| formula | space group | system | theory | remark | result |
|---|---|---|---|---|---|
| (La, Ga) co-substituted perovskite SrTiO₃ (2 La on Sr sites and 2 Ga on Ti sites per 8 formula units) | - | monoclinic Cm, one special quasirandom structure, stress-free, pseudocubic axes a ≤ b ≤ c | DFT-PBEsol | the same calculation in PBEsol on the r2SCAN+rVV10 structure missed its lab check | electronic dielectric constant along a 5.81; clamped-ion permittivity along the b axis 5.78; c-axis electronic dielectric constant 5.78 |
| aqueous conversion of [Mn(OH)(H2O)5]⁺ (octahedral, sextet) to [Mn(OH)(H2O)4]⁺ (trigonal bipyramidal, sextet) | - | water gained or lost referenced to the liquid | LC-ωPBE-D3(BJ)/SMD//B3LYP-D4 with no outer waters | not checked against measurements | standard free energy change ΔG° at 25 °C 1.0 kJ/mol |
| clean (110) surface of RuAl | - | surface Ru atom (bonded to H, 6 Al and 4 Ru; level with the adsorbate-free surface's top heavy atom; one of 2 alike) beside reacted H2S (split into S (on Al and Ru) and 2 × H (on Ru)), surface concentration Γ = 1.00 nm⁻² | PBEsol ΔSCF on r2SCAN+rVV10 geometries | its lab check passed, but had no case like this; its calibration, in a metal, may not carry over; other products may be lower | Ru 3d5/2 core-level binding energy relative to E_F (calibrated against one experimental peak) 278.65 eV |
| gas-phase reaction SiCl3(SH) → SiCl3 + SH | - | - | ωB97M(2)//PBE0-D3(BJ) | not checked against measurements | bond dissociation enthalpy, ΔH_298 377.8 kJ/mol |
| Mg in place of Al at the 180° domain wall on (21-30) in wurtzite AlN | - | an IDB* with a kink every 2½ cells, whose step moves those kinks, at +4% biaxial strain across the polar axis, charge -1, one defect per 83 Å² of wall | r2SCAN on r2SCAN+rVV10 geometries | not checked against measurements | pristine-wall migration barrier for the same area of wall 0.678 eV |
| tetragonal (P42/nmc) Hf0.5Zr0.5O2 with Gd on 12.5% of the cation sites and compensating vacancies on 3.12% of the O sites | - | stress-free, one quasi-random Hf14Zr14Gd4O62 cell | r2SCAN+rVV10 | not checked against measurements; the tetragonal cell is distorted, and is tetragonal only on average; nearer to cubic than to tetragonal | B_VRH 217 GPa; Hill shear modulus, G_H 81 GPa |
| bare CoSi2(111), ending in a Si-Co-Si trilayer | - | Si atom (bonded to 2 H, and to Co and Si of the surface) of intact adsorbed SiH2, coverage 0.91 per nm² | r2SCAN+rVV10 | - | Si–H bond length 1.49 angstrom; bond length between adsorbate Si and surface Co 2.26 angstrom; silicon–silicon bond length to the surface 2.37 angstrom; z − z(top heavy atom of the adsorbate-free surface) 1.6 angstrom |
| one H atom captured in an O vacancy in a-InGaZnO_x (In:Ga:Zn = 4:1:1) | - | charge state +1, H bonded to two In atoms (1.86 and 1.90 Å), closest O 2.69 Å away from H | DFT-r2SCAN | a learned potential made the glass; this method's wavenumbers just missed their lab check | top harmonic frequency among the H vibrations 1572 cm-1; Bader charge of the hydrogen atom -0.43 e |
| one Rh atom on suspended single-layer 1H-WS₂ with one O substituting for S on the upper side | - | landing site when arriving from above | r2SCAN+rVV10 | this method missed its lab check | height above the mid-plane of the sheet 2.65 angstrom |
| gas-phase reaction SnMe3I → SnMe3 + I | - | - | r2SCAN-D4//PBE0-D3(BJ) | - | bond dissociation enthalpy, ΔH_298 287.9 kJ/mol |
| non-crystalline Ga-Zn oxide of metal composition Ga:Zn = 5:1 | - | O atom (bonded to 2 Ga and 2 Zn; 2.83 Å from the defect) at an O vacancy holding one H (charge +1; as H on metal; the missing O was bonded to 3 Ga; nearest metals Ga at 2.0 Å, Ga at 2.4 Å, Ga at 2.5 Å, Ga at 3.1 Å and Zn at 3.5 Å) | LAK on r2SCAN geometries | such values missed their lab check; a learned potential made the glass | ¹⁷O QCC (C_Q) -3.26 MHz |
| gas-phase dissociative ionization e⁻ + SiMeF2 → SiF2⁺ + CH3 + 2 e⁻ | - | - | ωB97M-V//ωB97X-D3(BJ) | not checked against measurements | thermodynamic threshold energy at 0 K 12.43 eV |
| SiC | P6₃mc | B_Si at the Si core of the basal-plane 30° Shockley partial dislocation, 4H polytype, Burgers vector 1/3⟨1-100⟩, line along ⟨11-20⟩, glide plane (0001), core structure: glide set, with its core atoms paired along the line, one defect per 12.3 Å of line | DFT-r2SCAN | - | d_NN(B), bulk, q = -1 1.76 angstrom; Löwdin atomic charge on B in the bulk (q = -1) 0.10 e |
| hydroxylated monoclinic HfO2(-111), with 2.3 terminal OH and 2.3 bridging OH per nm² | - | Cl atom (in Cl4Ta; bonded to Ta, and to Hf of the surface; Cl-Ta 2.49 Å, Cl-surface Hf 2.59 Å) of the adsorbed product of the step O-H* + TaCl5 → O-TaCl4* + HCl, coverage 0.76 per nm² | HSE06 ΔSCF on r2SCAN+rVV10 geometries | its lab check passed, but had no case like this; the product may have lower forms | Cl 2p3/2 XPS binding energy referred to the vacuum level of the surface before adsorption and calibrated to a single measured peak 204.15 eV |
| the gas-phase dissociation SiFBr⁻ → SiBr + F⁻ | - | - | ωB97M-V//ωB97X-D3(BJ) | not checked against measurements | ΔE_diss(0 K) 3.83 eV |
| gaseous SiS | - | name: silicon monosulfide | CCSD(T)//ωB97X-D3(BJ) | not checked against measurements | vertical EA 0.34 eV; adiabatic electron affinity 0.51 eV; E(neutral) − E(anion) at the anion's equilibrium geometry 0.56 eV |
| bilayer of α-In2Se3 (fourfold side up) on α-In2Se3 (fourfold side down) with its upper layer shifted 5/12 of the cell's long diagonal from AbBcA AcBbA stacking | - | sites lettered from the bottom, anions in capitals, AbBcA BaCcB is at 1/3 | r2SCAN+rVV10 | not checked against measurements; a layer's own planes slip at some shifts, so it may keep its form only by symmetry | E − E(AbBcA BaCcB) 11.27 meV per unit cell; distance from the top atomic plane of the lower layer to the bottom atomic plane of the upper layer 3.135 angstrom; change in electrostatic potential from the bottom vacuum to the top vacuum 17.5 mV |
| Ga-substituted polar orthorhombic HfO₂ with Ga on 18.8% of cation sites and 4.69% of the O sites vacant to compensate it | - | zero external stress, one Hf₂₆Ga₆O₆₁ SQS supercell, one domain, index 1 for the long axis and 3 for the polar axis, pointing along P relative to fluorite | DFT-PBEsol | not checked against measurements | elastic stiffness constant C11 283 GPa; elastic stiffness constant C22 329 GPa; elastic stiffness constant C33 321 GPa; elastic stiffness constant C23 111 GPa; elastic stiffness constant C13 87 GPa; elastic stiffness constant C12 120 GPa |
| clean W(110) single-crystal surface | - | ordered monolayer of the alcohol C18H38O (R-OH → RO* + ½ H2, R = octadecyl), surface density 4.04 molecules per nm², 2 in each cell | r2SCAN+rVV10 on rev-vdW-DF2 geometries | this kind of calculation missed its lab check; such changes were mostly too negative | coating-induced work function change -2.27 eV |
| gaseous (SiMe2OMe)2O | - | name: 1,3-dimethoxytetramethyldisiloxane | ωB97M-V//ωB97X-D3(BJ) | not checked against measurements | first adiabatic ionization energy (cation relaxes to a rearranged structure) 8.53 eV |
| solid Rh(cod)(C5H6B) (C5H6B has SMILES B1C=CC=C[CH-]1) | - | molecular crystal, space group P21/c, 4 formula units per primitive cell, an ordered model of a disordered crystal | rev-vdW-DF2 | this method missed its lab check on differences between like compounds; the crystal's bond lengths may be wrong, to judge by measurements; this functional's sublimation energies depend on the pseudopotentials | sublimation energy excluding zero-point and thermal contributions 103.1 kJ/mol; ΔH_subl at 298 K (est., static energy less 2RT) 98.1 kJ/mol; cohesive energy of the crystal relative to unrelaxed molecules 105.5 kJ/mol; ΔE_relax (isolated molecule, crystal geometry → optimized geometry) -2.4 kJ/mol |
| gaseous RhI(CO)2 | - | name: dicarbonyliodorhodium | ωB97M-V without VV10//ωB97X-D3(BJ) | - | μ 2.97 D |
| periclase (MgO) | - | Mg monovacancy (V_{Mg}), ground-state configuration in each charge state | DD-r2SCAN | not checked against measurements | (-1/-2) defect level above the top of the valence band 2.18 eV; ∂(ε(-1/-2) − E_VBM)/∂P 9 meV/GPa; pressure coefficient of the (-1/-2) transition level relative to the conduction band, as depth below the CBM 56 meV/GPa |
| amorphous TiO₂ with 4.1 OH per 100 Å² of surface | - | MoCl5 adsorbed on a full inhibitor layer of butanethiol (bound by BuSH + OH* → C4H9S* + H2O; 2.7 per nm²), 1.46 nm² surface unit cell | transition-state theory on optB88-vdW//r2SCAN+rVV10 | not checked against measurements; one patch of a glass that a learned potential made; with estimated vibrations | Arrhenius activation energy of molecular desorption at 400 °C 1.59 eV; log10 of the first-order rate constant for molecular desorption in s⁻¹ at 250 °C 3.3; log10 of the first-order rate constant for molecular desorption in s⁻¹ at 400 °C 6.7; log10 of the first-order rate constant for molecular desorption in s⁻¹ at 550 °C 8.8 |